amorphous InGaZnO4 (cooled at 3 K/ps), O atom (bonded to 1 Ga and 3 Zn; 2.72 Å from the defect) at an O vacancy holding one H (charge +1; as H on metal; the missing O was bonded to 1 Ga and 3 Zn; nearest metals Ga at 1.8 Å, Zn at 1.9 Å, Zn at 2.9 Å, Zn at 3.1 Å and Ga at 3.3 Å) / LAK on r²SCAN geometries (remark: such values missed their lab check; a learned potential made the glass; includes a lasting rearrangement of the glass) / oxygen-17 quadrupolar coupling C_Q 1.70 MHz